1. CoNi3Si2 in Pmc21: SevenNet-0 (machine-learned potential) (remark: without LO-TO splitting) highest phonon wavenumber at q = 0 (without LO–TO splitting) 376 cm⁻¹
2. orthorhombic HfSiW<sub>2</sub>O<sub>10</sub> in Pmm2: PET-OMat-S (machine-learned potential) (remark: without LO-TO splitting) highest phonon wavenumber at q = 0 (without LO–TO splitting) 962 cm⁻¹
3. tetragonal LaLuAl<sub>2</sub>O<sub>6</sub> in I-42m: SevenNet-l3i5 (machine-learned potential) (remark: without LO-TO splitting) highest phonon wavenumber at q = 0 (without LO–TO splitting) 726 cm⁻¹
4. InGaSe<sub>2</sub>, 2D sheet: PBE+D3(BJ) (remark: without LO-TO splitting) highest phonon wavenumber at q = 0 (without LO–TO splitting) 273 cm⁻¹